[r²SCAN] O vacancy with added NH near the a-HfO2/a-InGaZn4O7 interface, a-InGaZn4O7 side of interface 1, d = 0.6 Å (remark: one site in one model; the glass itself may hold the carrier; the passivant doesn't stay bonded at the defect; the same calculation in HSE06 missed its lab check): transition level above valence band of amorphous InGaZn4O7 (+3/0) = 0.46 eV
[r²SCAN] O vacancy near the amorphous Al2O3/amorphous InGaZn4O7 interface, z = 2.6 Å into a-InGaZn4O7 (z = 0 at interface 2), bonding neighbors: 3 In (remark: one site in one model; one charge is only metastable; the glass itself may hold the carrier; not converged with the cell's size; a lower structure may be missing; the same calculation in HSE06 missed its lab check): transition level above valence band of amorphous InGaZn4O7 (+2/+1) = 1.39 eV, transition level above valence band of amorphous InGaZn4O7 (+2/0) = 1.43 eV